[r²SCAN] Sn3YSb4 (Pm-3m): density of states within about 0.4 eV of the Fermi level = 0.495 states/eV per atom
[TM] Zn2Ni3CoSc6 (I4mm), +1.6% biaxial strain in the (001) plane, other dimensions held: density of states within about 0.4 eV of the Fermi level = 0.703 states/eV per atom
[rev-vdW-DF2] SnTiNb2S8 (P-1): density of states within about 0.4 eV of the Fermi level = 0.420 states/eV per atom
[mBEEF] Co4W2NbZrTa4 (Amm2), +1.5% biaxial strain in the (001) plane, other dimensions held: density of states within about 0.4 eV of the Fermi level = 0.933 states/eV per atom
[MS2] Ag (Fm-3m): density of states within about 0.4 eV of the Fermi level = 0.261 states/eV per atom, Drude plasma energy (mean over directions) = 9.209 eV, resistivity times mean free path, ρλ (mean over directions) = 8.391 10⁻¹⁶ Ω m²; vs experimental value: plasma energy 9.2 eV (optical constants)
[r2SCAN+D3(BJ)] MoTiN (P4/nmm): density of states within about 0.4 eV of the Fermi level = 0.520 states/eV per atom
[GGA-PBEsol] Al3Zr3Si2C4 (P-3m1): density of states within about 0.4 eV of the Fermi level = 0.292 states/eV per atom
[HSE06+D3(BJ)] VMo2TaS8 (Pmm2): density of states within about 0.4 eV of the Fermi level = 0.310 states/eV per atom
[vdW-DF-cx] VP (P-6m2) (remark: doubtful: the average over energy may be far from the value at the Fermi level itself, and can even change the other way): density of states within about 0.4 eV of the Fermi level = 0.494 states/eV per atom
[GGA-PBEsol] Nb8Ag3Pd (C2/m): density of states within about 0.4 eV of the Fermi level = 0.635 states/eV per atom, shear modulus (Hill average) = 69.05 GPa, Young's modulus (Hill average) = 183.0 GPa, highest zone-centre vibration of the computed cell = 247.0 cm⁻¹, energy of mixing from Nb2Pd and Nb2Ag in the Fmmm structure = -1.470 meV/atom, Poisson's ratio (Hill average) = 0.325
[r²SCAN] CaMnRhAsP (Imm2): density of states within about 0.4 eV of the Fermi level = 0.480 states/eV per atom, highest zone-centre vibration of the computed cell = 427.3 cm⁻¹, energy of mixing from CaMnRhP2 and CaMnRhAs2 in the I-4m2 structure = -2.952 meV/atom
[GGA-PBEsol] ordered Hf0.5Ti0.5Zn (P4/mmm): density of states within about 0.4 eV of the Fermi level = 0.867 states/eV per atom, highest zone-centre vibration of the computed cell = 262.4 cm⁻¹